{"formula": "monolayer of MoS2, then modified (added O: 5.7 per nm²)", "case": "recoil ejection of MoO6S from the surface, kick along the outward normal to the group MoO6S as a whole, which has 1 Mo-O bond to the surface and whose Mo lies 2.66 Å below the highest atom, 1.40 nm² cell at 0 K", "xc": "r²SCAN molecular dynamics", "remark": "not checked against measurements", "outward kinetic energy left to the MoO6S once it has escaped (estimated after a recoil of 2.657 eV) [eV]": 0.29, "outward kinetic energy left to the MoO6S once it has escaped (estimated after a recoil of 4.429 eV) [eV]": 1.85}